Calculated properties

r2SCAN+rVV10 gives the reaction Co(CO)3(NO) → O* + C3CoNO3* on clean TiN(100) (1.16 nm² supercell) (remark: not checked against measurements; other bonds change too) a ΔE_rxn (separated reactants → adsorbed products, surface annealed) of -3.50 eV.
transition-state theory on rev-vdW-DF2//r2SCAN+rVV10 predicts that the reaction F* + HfCp(NMe2)3 → NMe2* + Hf(C5H5)F(NMe2)2 (HfCp(NMe2)3 = (cyclopentadienyl)tris(dimethylamido)hafnium) on a-HfO₂ with 6.7 F/nm² (1.19 nm² supercell, gas pressure 10 Pa) (remark: not checked against measurements; one patch of a glass that a learned potential made; the slab has a lower form) has a k_B T² d ln k_des/dT for the gaseous product at 250 °C of 0.98 eV and a lg(k_des/s⁻¹) for gaseous product desorption, T = 250 °C of 10.9.
transition-state theory on r2SCAN+rVV10 predicts that the reaction Ru(acac)2(CO)2 → Ru(acac)(CO)2* + acac* (Ru(acac)2(CO)2 = bis(acetylacetonato)dicarbonylruthenium) at a full inhibitor layer of butanethiol (bound by BuSH → C4H9S* + ½ H2; 6.1 per nm²) on bare copper(111) (1.48 nm² supercell, gas pressure 10 Pa) (remark: not checked against measurements; a surface atom is drawn up, over an unknown barrier; from a constrained structure, not a true saddle; its electronic state is in doubt; the final products' energy is unknown; with estimated vibrations) has a lg(r_net / s⁻¹) per site, competing pathways excluded, T = 150 °C of -33.2, a lg(r_net / s⁻¹) per site, competing pathways excluded, T = 250 °C of -27.2 and a lg(r_net / s⁻¹) per site, competing pathways excluded, T = 350 °C of -23.2.
HSE06-D3(BJ)//r2SCAN+rVV10 gives tetrakis(ethylmethylamido)hafnium adsorbed on a-SiO₂ with 4.1 F/nm² (1.45 nm² supercell) (remark: not checked against measurements; one patch of a glass that a learned potential made; the slab has a lower form) a ΔE_ads for the molecularly adsorbed state (negative = stable) of -1.27 eV.
rev-vdW-DF2//r2SCAN+rVV10 gives tetrakis(dimethylamido)hafnium adsorbed on a full inhibitor layer of butylphosphonic acid (bound by BuPO3H2 + OH* → PC4H10O3* + H2O; 1.4 per nm²) on W native oxide, modeled as a-WO₃ with 4.1 OH/nm² (1.46 nm² supercell) (remark: not checked against measurements; one patch of a glass that a learned potential made) a ΔE_ads for the molecularly adsorbed state (negative = stable) of -1.30 eV.
ωB97M-V//r2SCAN+rVV10 gives the reaction O-H* + Ru(dmbd)(CO)3 → O-Ru(CO)3(dmbd·H)* (Ru(dmbd)(CO)3 = tricarbonyl(2,3-dimethylbutadiene)ruthenium) on Si(100)-(2×1), with one OH and one H on each dimer, and every OH on the same side of the row (1.18 nm² cell) (remark: r2SCAN+rVV10 missed its lab check on barriers; the saddle may be that of another motion) an energy barrier with respect to the adsorbed state of 1.55 eV and a transition-state energy relative to the separated reactants of 0.82 eV.
r2SCAN+rVV10 gives the reaction Co(C5H5)* + H2 → CoH(C5H5)* + H* (with that H on an atom that held the fragment) on amorphous Al2O3 with 7.2 OH per nm², carrying the product of O-H* + CoCp2 → O-Co(C5H5)* + CpH (1.11 nm² cell) (remark: not checked against measurements; its electronic state is in doubt; one patch of a glass that a learned potential made; the precursor's own reaction is doubtful; the reference surface isn't in its lowest form; the slab has a lower form) a transition-state energy relative to the separated reactants of 0.17 eV.
transition-state theory on optB88-vdW//r2SCAN+rVV10 gives the reaction N-H* + SiHCl3 → N-SiHCl2* + HCl on amorphous Si3N4 with 4.3 NH2 and 4.3 NH per nm² (1.16 nm² cell, gas at 10 Pa) (remark: r2SCAN+rVV10 missed its lab check on sticking probabilities; a lower path may exist; an adduct forms first, over the path's highest saddle; its edge-sharing tetrahedra may be unusually reactive; one patch of a glass that a learned potential made; the slab has a lower form) a log10 of the reactive sticking coefficient at 250 °C of -2.9.
optB88-vdW//r2SCAN+rVV10 gives the reaction CoCp(CO)2 → Co(C5H5)(CO)* + CO* (CoCp(CO)2 = dicarbonyl(cyclopentadienyl)cobalt) on bare molybdenum(110) (1.12 nm² supercell) (remark: not checked against measurements) a ΔE_rxn (separated reactants → adsorbed products, surface annealed) of -4.34 eV.
transition-state theory on rev-vdW-DF2//r2SCAN+rVV10 gives methanesulfonic acid adsorbed on bare Ru(0001) (1.01 nm² cell) (remark: this method missed its lab check on desorption; a lower, reacted state exists) an Arrhenius activation energy of molecular desorption at 250 °C of 0.82 eV, a lg(k_des/s⁻¹), molecular desorption, T = 150 °C of 7.4, a lg(k_des/s⁻¹), molecular desorption, T = 250 °C of 9.3, a lg(k_des/s⁻¹), molecular desorption, T = 350 °C of 10.5 and a lg(k_des/s⁻¹), molecular desorption, T = 450 °C of 11.4.
transition-state theory on optB88-vdW//r2SCAN+rVV10 predicts that the reaction [C4H9S]* + AlEt3 → Et* + [C4H9S]AlEt2 (AlEt3 = triethylaluminium) at a full inhibitor layer of butanethiol (bound by BuSH → C4H9S* + ½ H2; 6.1 per nm²), less one molecule per cell, on bare tungsten(110) (1.48 nm² supercell, gas pressure 10 Pa) (remark: not checked against measurements; from a constrained structure, not a true saddle; its electronic state is in doubt; the reference layer relaxed to a lower form; with estimated vibrations) has a log k (base 10, k in s⁻¹) for the surface reaction from the adsorbed state at 250 °C of -4.0.
rev-vdW-DF2//r2SCAN+rVV10 predicts that the reaction C4H7O* → C4H6O + H* at a full inhibitor layer of butanal (bound by butanal → C4H7O* + ½ H2; 5.4 per nm²) on bare platinum(111) (1.67 nm² supercell) (remark: r2SCAN+rVV10 missed its lab check on layers' densities and losses; the reference surface relaxed to a lower form) has a barrier height of 1.04 eV and a ΔE_rxn to the adsorbed products of 0.38 eV.
HSE06-D3(BJ)//r2SCAN+rVV10 predicts that tricarbonyl(cycloheptatriene)molybdenum adsorbed on (0001) surface of wurtzite CoO bearing 5.7 bridging OH groups per square nanometre, representing cobalt native oxide (1.40 nm² supercell) (remark: not checked against measurements; includes a rearrangement of the surface; the adsorbed molecule has a nearly broken bond) has a ΔE_ads for the molecularly adsorbed state (negative = stable) of -1.26 eV.
rev-vdW-DF2//r2SCAN+rVV10 predicts that the reaction [C4H9S]* + HfCl4 → Cl* + [C4H9S]HfCl3 at a full inhibitor layer of butanethiol (bound by BuSH → C4H9S* + ½ H2; 5.7 per nm²) on bare iridium(111) (1.59 nm² supercell) (remark: not checked against measurements; the top may be a constrained point on the way into the layer) has a transition-state energy relative to the separated reactants of 2.80 eV.
transition-state theory on r2SCAN+rVV10 (no better than guessing on published processes) predicts that the initial uptake of bis(ethylcyclopentadienyl)ruthenium with no inhibitor on bare Ru(0001) compared with bare amorphous HfO₂ (at 10 Pa precursor) (remark: this method missed its lab check on sticking probabilities; first steps on ideal surfaces, not a film's selectivity; one patch of a glass that a learned potential made; the limits are for a further step that takes 1 s or no time; this approach missed its lab check on selectivity; uptake on Ru(0001) may be too high; uptake on bare HfO2 may be too low) has a lower limit of the decimal logarithm of the uptake rate on Ru(0001) relative to that on bare HfO₂ at 150 °C of 0.0, a lower limit of the decimal logarithm of the uptake rate on Ru(0001) relative to that on bare HfO₂ at 250 °C of 0.0, an upper limit of log10 of the uptake rate on Ru(0001) over that on bare HfO₂ at 150 °C of 16.2 and an upper limit of log10 of the uptake rate on Ru(0001) over that on bare HfO₂ at 250 °C of 14.0.
transition-state theory on rev-vdW-DF2//r2SCAN+rVV10 gives HfCl4 adsorbed on a full inhibitor layer of acetylacetone (enol) (bound by Hacac + OH* → C5H7O2* + H2O; 3.0 per nm²), less one molecule per cell, on hydroxylated m-ZrO₂(1̄11) slab carrying 4.5 bridging OH per nm² (1.33 nm² supercell) (remark: not checked against measurements; the reference layer relaxed to a lower form; with estimated vibrations) a lg(k_des/s⁻¹), molecular desorption, T = 150 °C of -0.2, a lg(k_des/s⁻¹), molecular desorption, T = 250 °C of 3.5 and a lg(k_des/s⁻¹), molecular desorption, T = 350 °C of 6.0.
HSE06-D3(BJ)//r2SCAN+rVV10 predicts that the reaction Si2H6 → SiH3* + SiH3* on Ge(100)-(2×1), with one H on each dimer atom (1.28 nm² cell) (remark: r2SCAN+rVV10 missed its lab check on barriers; a lower path may exist) has an energy barrier with respect to the adsorbed state of 2.56 eV and a transition-state energy relative to the separated reactants of 2.00 eV.
r2SCAN+rVV10 predicts that a full inhibitor layer of butylphosphonic acid (bound by BuPO3H2 + OH* → PC4H10O3* + H2O) on non-crystalline RuO₂ skin on Ru(0001) carrying 3.8 OH groups per nm² (native oxide of ruthenium, modelled) (lateral cell area 1.57 nm², 3.8 molecules per square nanometre) (remark: this method missed its lab check on layers' densities and losses; one patch of a glass that a learned potential made; sensitive to the site) has a mean ΔE_r per molecule of -1.15 eV.
optB88-vdW//r2SCAN+rVV10 gives the reaction Ge-H* + MoOCl4 → Ge-Cl* + MoHOCl3 on H/Si₀.₅Ge₀.₅(100)-(2×1) (two H per dimer, one on each atom) (1.22 nm² supercell) (remark: r2SCAN+rVV10 missed its lab check on barriers; one random arrangement of the alloy) a transition-state energy relative to the separated reactants of -0.24 eV.
transition-state theory on HSE06-D3(BJ)//r2SCAN+rVV10 predicts that MoF6 adsorbed on hydroxylated hexagonal La₂O₃(0001) slab with a surface OH concentration of 10.0 nm⁻² (1.20 nm² supercell, gas pressure 10 Pa) (remark: not checked against measurements; includes a surface proton's move; the slab has a lower form; the surface has many forms, and lower ones may exist) has a log10 θ_mol,eq (fractional, non-reactive) at 250 °C of 0.0.
transition-state theory on rev-vdW-DF2//r2SCAN+rVV10 (no better than guessing on published processes) predicts that the initial uptake of bis(ethylcyclopentadienyl)ruthenium with no inhibitor on bare Ru(0001) versus hydroxylated wurtzite ZnO(0001), with 5.6 bridging OH per nm² (at 10 Pa precursor) (remark: this method missed its lab check on sticking probabilities; first steps on ideal surfaces, not a film's selectivity; the limits are for a further step that takes 1 s or no time; this approach missed its lab check on selectivity; uptake on Ru(0001) may be too high; uptake on ZnO may be too high) has a lower bound on log10 of the ratio of uptake rates, Ru(0001) to ZnO, at 250 °C of 12.6, a lower bound on log10 of the ratio of uptake rates, Ru(0001) to ZnO, at 350 °C of 11.3, an upper bound of log_10(r_Ru(0001)/r_ZnO), r = uptake rate, at 250 °C of 13.9 and an upper bound of log_10(r_Ru(0001)/r_ZnO), r = uptake rate, at 350 °C of 13.1.
transition-state theory on r2SCAN+rVV10 gives bis(ethylcyclopentadienyl)ruthenium adsorbed on hydroxylated wurtzite ZnO(0001) (5.6 bridging OH/nm²) (1.08 nm² supercell, gas pressure 10 Pa) (remark: not checked against measurements; the polar slab has an unscreened field) a log10 θ_mol,eq (fractional, non-reactive) at 250 °C of -3.3.
RPBE//r2SCAN+rVV10 predicts that the reaction Mo(PhEt)2 → C16H19Mo* + H* (by C-H scission; Mo(PhEt)2 = bis(ethylbenzene)molybdenum) on bare cobalt(0001) (1.47 nm² supercell) (remark: r2SCAN+rVV10 missed its lab check on barriers; a higher saddle may lie on the way; a lower path may exist; the adsorbed molecule has a nearly broken bond) has an energy barrier with respect to the adsorbed state of 0.31 eV.